Si [Fd-3m], Tl on Si's site at the extrinsic stacking fault on (111), charge -1, relative to its site in the bulk
functional: HSE06 on r2SCAN geometries (VASP)
remark: not checked against measurements
E_seg (cubic stacking, 1.2 Å from the fault midplane): -0.020 eV
E_seg (hexagonal stacking, 2.0 Å from the fault midplane): -0.080 eV
E_seg (hexagonal stacking, 4.3 Å from the fault midplane): -0.084 eV

SiC [P63mc], Te_Si substitutional defect at a (0001) double Shockley SF (DSSF) with (6,2) stacking, 4H polytype, Zhdanov notation read toward the Si face, charge state 0, relative to the same defect at the bulk h site
functional: HSE06 on r2SCAN geometries (VASP)
remark: not checked against measurements; the charge may not stay on the guest; a lower structure may be missing
relative defect energy ΔE at a cubic (k) site 0.9 Å from the fault mid-plane towards the anion-polar face: -0.394 eV
relative energy of the site with local cubic stacking 1.6 Å from the fault midplane on the cation-face side: -0.365 eV